Formula  Symmetry  Theory  Result
Mo3V2  R-3m, No. 166  DFT-r2SCAN  nearest-neighbour Mo–Mo distance 2.65 angstrom; first-neighbor distance r(V–Mo) 2.65 angstrom
PdIrTe6  R-3  r2SCAN+rVV10  colour parameter L* 84; CIELAB a* (+ red, − green) 0.00; b* value 4; chroma in the CIE L*a*b* colour space 4
PuU3N4  Cmmm, No. 65  DFT-r2SCAN  formation energy per atom -1.5 eV per atom
Zr4CO  Pnc2, No. 30  DFT-r2SCAN  colour parameter L* 73; CIELAB a* (+ red, − green) 0.00; b* value 2; chroma in the CIE L*a*b* colour space 2